We ran HISS on a thin (001)-oriented layer of Hf2Pd2Au (approximately 10 Å thick, indexed in the ordered unit cell, with Ag on the outermost Au sites) and found that its work function is 4.21 eV.
We ran r2SCAN on the (110) surface of ScRhPtZn [F-43m] (4.4 Å film) and found that its work function is 4.03 eV.
When NbCoGe(010) [No. 62] (3.7 Å thick layer) is calculated with r²SCAN+rVV10, the work function is 4.67 eV.
When Y3CuAl5(10-10) [No. 189] (12.0 Å thick layer) is calculated with r2SCAN, the work function is 3.37 eV.
When LaAu2ZnGa(100) [No. 119] (6.5 Å thick layer) is calculated with HSE06, the work function is 3.86 eV.
When ZrNb2CN2(10-10) [No. 164] (10.9 Å thick layer) is calculated with PBEsol, the work function is 4.11 eV.
When the (100) surface of YCuSb2 [P4/nmm] (8.5 Å film) is calculated with r2SCAN, the work function is 4.19 eV.
We ran HSE06 on the (010) surface of Ni3Si4 [C2/m] (5.4 Å film) and found that its work function is 4.92 eV.
When GdPd2In(110) [No. 225] (9.5 Å thick layer) is calculated with r2SCAN, the work function is 3.32 eV.
We ran PBEsol on dinickel boride(001) [No. 62] (6.2 Å thick layer) and found that its work function is 4.94 eV.
We ran r²SCAN+SOC on the (11-20) surface of LaPdAuIn [R3m] (9.4 Å film) and found that its work function is 3.70 eV.
We ran HSE06 on a (10-10) film of Mg3Ir2PdIn3 (about 13 Å thick (on the ordered crystal's own axes)) and found that its work function is 4.13 eV.